First-principles data

AlGe2Si2As in Pmn21 was studied in Boltzmann equation in r2SCAN+rVV10, where its proportion of κ<sub>L</sub> due to wave-like phonon tunnelling at room temperature (Boltzmann equation, r2SCAN) equals 0.60 %, its anisotropy factor κ<sub>lat</sub>(max)/κ<sub>lat</sub>(min) at room temperature from the BTE with the r2SCAN meta-GGA equals 1.76, its lowest principal lattice thermal conductivity at room temperature from the phonon Boltzmann equation with r2SCAN force constants equals 31.29 W m-1 K-1, its average phonon linewidth-to-frequency ratio at room temperature from the Boltzmann transport equation with r2SCAN equals 0.35 % and its direction-averaged lattice thermal conductivity κ<sub>L</sub> at room temperature from dispersion-corrected r2SCAN equals 41.7 W m-1 K-1.

Mg<sub>2</sub>TiAlB<sub>8</sub> in P6/mmm was studied in r2SCAN, where its crystallographic density D<sub>x</sub> equals 3.23 g/cc, its decomposition energy (negative if stable) equals 11 meV per atom, its atomisation energy per atom equals 5.51 eV/atom and its density of states at the Fermi level equals 0.17 per eV per atom.

Within r2SCAN+rVV10, Zn2InPSe2 in Imm2 is found to have a crystallographic density D<sub>x</sub> of 5.12 g/cc, a decomposition energy (negative if stable) of 19 meV per atom and an atomisation energy per atom of 3.14 eV/atom.

The (10-14) surface of HoBO3 in R-3c was studied in r2SCAN, where its surface energy σ equals 0.95 J m⁻².

PdO2 in P42/mnm was studied in r2SCAN (remark: the magnetic order is undecided), where its net magnetization equals 0.05 μB per atom.

ScTiH<sub>4</sub> in P4/mmm was studied in r2SCAN+rVV10, where its crystallographic density D<sub>x</sub> equals 3.34 g/cc, its decomposition energy (negative if stable) equals -3 meV per atom, its atomisation energy per atom equals 3.75 eV/atom and its density of states at the Fermi level equals 0.07 per eV per atom.

Within r2SCAN, the (01-18) surface of Ag2PdO3 in R32 is found to have a work function of 5.64 eV.

Bi<sub>2</sub>HfO<sub>4</sub>Se in P2<sub>1</sub>/c was studied in G0W0 from r2SCAN, where its onset energy of fast impact ionization for holes (G0W0) equals 5.6 eV, its G0W0 electron lifetime at 15 eV above the CBM equals 0.82 fs and its calculated E<sub>g</sub> (G0W0, as used in the ionization rates) equals 1.84 eV.

SrY2B15H2 in I4/mmm was studied in r2SCAN, where its incompressibility equals 125 GPa.

Ti4CAs3 in P63/mmc was studied in r2SCAN, where its crystallographic density D<sub>x</sub> equals 5.82 g/cc, its decomposition energy (negative if stable) equals 78 meV per atom, its atomisation energy per atom equals 5.33 eV/atom and its density of states at the Fermi level equals 0.60 per eV per atom.

Within r2SCAN, La<sub>5</sub>Pd<sub>4</sub>S in Immm (spin-orbit: if heavy) is found to have an Allen-Dynes logarithmic average frequency ω<sub>ln</sub> (r2SCAN, any SOC correction included) of 8.9 meV, a clean-limit λ<sub>L</sub> (r2SCAN, SOC-corrected where applicable) of 78 nm, a coherence length ξ of the defect-free superconductor from r2SCAN, with any correction for spin-orbit interaction of 203 nm, a relative width of the superconducting gap distribution on the Fermi surface in r2SCAN, with any spin-orbit coupling correction of 29 % and a r2SCAN λ⟨ω²⟩ with spin-orbit correction where applied of 72 meV².

NaInGeO<sub>4</sub> in Pnma was studied in HSE06, where its calculated direct gap E<sub>g</sub>^dir equals 4.06 eV, its calculated band gap in the presence of spin-orbit coupling equals 4.06 eV, its crystallographic density D<sub>x</sub> equals 5.10 g/cc and its decomposition energy (negative if stable) equals -14 meV per atom.

Within a fit to the RPA's screening (on r2SCAN's bands), NaIO<sub>3</sub> in R3c is found to have an inverse screening length μ of 1.28 Å⁻¹.

RaSiO<sub>3</sub> in P6<sub>3</sub>/mmc (temperature: 300) was studied in r2SCAN, where its r2SCAN-BTE phonon thermal conductivity at room temperature, maximised over all directions equals 46.36 W m-1 K-1, its directionally averaged lattice thermal conductivity κ<sub>l</sub> at room temperature for a monoisotopic composition (Peierls–Boltzmann equation, r2SCAN) equals 18.51 W m-1 K-1, its four-phonon scattering fraction for heat-carrying modes at room temperature from the Boltzmann transport equation with r2SCAN equals 13.0 %, its phonon mean free path at 50% cumulative lattice thermal conductivity at room temperature (BTE, r2SCAN) equals 35.8 nm, its lattice thermal conductivity along the a axis at room temperature from the Boltzmann transport equation with r2SCAN equals 4.26 W m-1 K-1 and its phonon thermal conductivity along b at room temperature from r²SCAN Boltzmann transport calculations equals 4.26 W m-1 K-1.

Within r2SCAN, a (3 1 0)-oriented Rh<sub>2</sub>B surface in P4<sub>2</sub>/mnm (remark: perhaps lowered by a distortion) is found to have a surface energy σ of 1.89 J m⁻².

Within HSE06, chalcopyrite CuBSe<sub>2</sub> is found to have a net magnetization of 0.00 μB per atom.

a (1 0 7)-oriented ZrNb<sub>2</sub>SnH<sub>6</sub> surface in I4/mmm was studied in r2SCAN, where its work function equals 4.09 eV.

Ga<sub>2</sub>Se<sub>5</sub> in I4/m was studied in r2SCANh, where its atomic volume equals 25.2 Å3/atom.

The (100) surface of CaY3BiSe3 in Pm-3m was studied in r2SCAN+rVV10, where its surface energy σ equals 0.57 J m⁻².

Within r2SCAN+rVV10, HgGa<sub>2</sub>Si<sub>6</sub>Se<sub>2</sub> in R-3m is found to have an atomic volume of 23.1 Å3/atom.

Within r2SCAN, ordered Hf<sub>0.5</sub>Zr<sub>0.5</sub>N in R-3m is found to have an Allen-Dynes logarithmic average frequency ω<sub>ln</sub> calculated with the r2SCAN functional of 25.9 meV, a defect-free London length λ<sub>L</sub> of 34 nm, a clean-limit coherence length (r2SCAN) of 53 nm, a r2SCAN superconducting gap anisotropy on the Fermi surface of 48 % and a λ<sub>ep</sub>⟨(ħω)²⟩ with the r²SCAN functional of 1165 meV².

Ni<sub>9</sub>O<sub>14</sub> in R3 was studied in r2SCAN+U (remark: without scattering by electrons or spins; metallic, and in good metals electrons carry most of the heat; the lattice part leaves out scattering by electrons, so may be too high), where its κ<sub>ph</sub>,a (300 K, r2SCAN+U BTE) equals 16.51 W m-1 K-1, its b-axis lattice thermal conductivity κ<sub>l</sub> at room temperature from Boltzmann transport theory at the r²SCAN+U level equals 16.51 W m-1 K-1, its r²SCAN+U Boltzmann transport lattice thermal conductivity κ<sub>lat</sub> along [001] at room temperature equals 13.96 W m-1 K-1, its largest eigenvalue of κ<sub>lat</sub> (r2SCAN+U, phonon BTE, T = 300 K) equals 16.51 W m-1 K-1 and its κ<sub>l</sub>,avg (300 K, isotopically pure, BTE, r²SCAN+U) equals 15.87 W m-1 K-1.

Within r2SCAN, Mg<sub>5</sub>SnO<sub>4</sub>(BO<sub>3</sub>)<sub>2</sub> in P2/m is found to have an incompressibility of 148 GPa.

Within PBEsol, ordered Ti<sub>2</sub>NbGa<sub>0.5</sub>Al<sub>0.5</sub>H in I4/mmm is found to have an atomic volume of 13.3 Å3/atom.